Simulation summary

polar orthorhombic ZrO2 with Si substituting for 6.25% of the cations (coherently strained (001) film, -3% biaxial, disorder represented by one Zr30Si2O64 quasirandom cell, single ferroelectric domain, 1-axis long, 3-axis parallel to the fluorite-referenced polarization) was studied in r2SCAN (remark: not checked against measurements), where its C44 equals 85 GPa, its C55 equals 92 GPa and its C66 equals 120 GPa.
Within r2SCAN, polar orthorhombic HfO2 with Zr substituting for 75% of the cations (0 GPa, Zr24Hf8O64 quasirandom supercell, single configuration, single domain, 1-axis on the long axis, 3-axis on the polarization vector as defined from cubic fluorite) (remark: not checked against measurements) is found to have a C44 of 89 GPa, a C55 of 87 GPa and a C66 of 126 GPa.
Within PBEsol, polar orthorhombic HfO2 (space group Pca2₁) (ε_biax = -3%, (011) film, monodomain, axes: 1 long, 3 along P (P = 0 in fluorite)) (remark: not checked against measurements) is found to have a C44 of 87 GPa, a C55 of 103 GPa and a C66 of 149 GPa.
Within r2SCAN, polar orthorhombic (Pca21) Hf0.5Zr0.5O2 with In on 12.5% of the cation sites and Ta on 12.5% of the cation sites (stress-free, one quasi-random Hf12Zr12In4Ta4O64 cell, single domain, axis 1 the long one and 3 along the polarization as counted from fluorite) (remark: not checked against measurements) is found to have a C44 of 87 GPa, a C55 of 77 GPa and a C66 of 118 GPa.
ZrO2:Cd (Pca2₁, 3.12% cation-site substitution, 1.56% of O sites vacant for charge balance) (0 GPa, Zr31CdO63 quasirandom supercell, single configuration, single domain, 1-axis on the long axis, 3-axis on the polarization vector as defined from cubic fluorite) was studied in PBEsol (remark: not checked against measurements), where its C44 equals 76 GPa, its C55 equals 77 GPa and its C66 equals 109 GPa.
Within r2SCAN, HfO2:Sr (Pca2₁, 3.12% cation-site substitution, 1.56% of O sites vacant for charge balance) (coherently strained (111) film, -3% biaxial, disorder represented by one Hf31SrO63 quasirandom cell, single ferroelectric domain, 1-axis long, 3-axis parallel to the fluorite-referenced polarization) (remark: not checked against measurements) is found to have a C44 of 96 GPa, a C55 of 95 GPa and a C66 of 133 GPa.
Within r²SCAN+rVV10, polar orthorhombic (Pca21) HfO2 with Y on 12.5% of the cation sites, Si on 6.25% of the cation sites and compensating vacancies on 3.12% of the O sites (stress-free, one quasi-random Hf26Y4Si2O62 cell, single domain, axis 1 the long one and 3 along the polarization as counted from fluorite) (remark: not checked against measurements; the polar phase is strongly distorted) is found to have a C44 of 68 GPa, a C55 of 53 GPa and a C66 of 90 GPa.
Hf0.5Zr0.5O2:La (Pca2₁, 12.5% cation-site substitution, 3.12% of O sites vacant for charge balance) (coherently strained (111) film, 0% biaxial, disorder represented by one Hf14Zr14La4O62 quasirandom cell, single ferroelectric domain, 1-axis long, 3-axis parallel to the fluorite-referenced polarization) was studied in r²SCAN+rVV10 (remark: not checked against measurements), where its C44 equals 64 GPa, its C55 equals 56 GPa and its C66 equals 78 GPa.
Within r²SCAN+rVV10, polar orthorhombic (Pca21) HfO2 with Ba on 3.12% of the cation sites and compensating vacancies on 1.56% of the O sites ((111) film at 0% biaxial strain, one quasi-random Hf31BaO63 cell, single domain, axis 1 the long one and 3 along the polarization as counted from fluorite) (remark: not checked against measurements) is found to have a C44 of 95 GPa, a C55 of 92 GPa and a C66 of 127 GPa.
Within LDA, polar orthorhombic (Pca21) ZrO2 with Mg on 3.12% of the cation sites and compensating vacancies on 1.56% of the O sites (stress-free, one quasi-random Zr31MgO63 cell, single domain, axis 1 the long one and 3 along the polarization as counted from fluorite) (remark: not checked against measurements) is found to have a C44 of 80 GPa, a C55 of 83 GPa and a C66 of 119 GPa.
Within r²SCAN+rVV10, Hf0.5Zr0.5O2:Sc (Pca2₁, 6.25% cation-site substitution, 1.56% of O sites vacant for charge balance) (coherently strained (001) film, -1% biaxial, disorder represented by one Hf15Zr15Sc2O63 quasirandom cell, single ferroelectric domain, 1-axis long, 3-axis parallel to the fluorite-referenced polarization) (remark: not checked against measurements) is found to have a C44 of 88 GPa, a C55 of 92 GPa and a C66 of 130 GPa.
Within HSE06, Ga/Ta co-substituted Pca2₁ Hf0.5Zr0.5O2 (Ga on 3.12% of cation sites, Ta on 3.12% of cation sites) (0 GPa, Hf15Zr15GaTaO64 quasirandom supercell, single configuration, single domain, 1-axis on the long axis, 3-axis on the polarization vector as defined from cubic fluorite) (remark: not checked against measurements) is found to have a C44 of 89 GPa, a C55 of 80 GPa and a C66 of 121 GPa.